Calculated properties

At the DFT (r2SCAN) level, Cu on one Al site paired with F displaced from the center of a second, vacant Al site in Al (Fm-3m, cubic) (supercell of 108 sites, pair distance 4.26 Å, ideal sites 2.82 Å apart, no shared host neighbours, F with 3 neighbouring Al) shows a nearest F–Al separation of 1.94 Å and an offset Δr(F) from the lattice site of 1.56 Å.
According to DFT (r2SCAN), interstitial F at the Σ5 (210)[001] symmetric tilt grain boundary in CsCl-type RuAl (2.51 solute atoms per nm²) (remark: the solute changed the boundary's structure) has a shortest F-Al contact of 1.96 Å, a shortest F-Ru contact of 2.20 Å, a q_Bader(F solute) of -0.97 e and a GB expansion along the plane normal, referenced to the clean GB of 0.38 Å.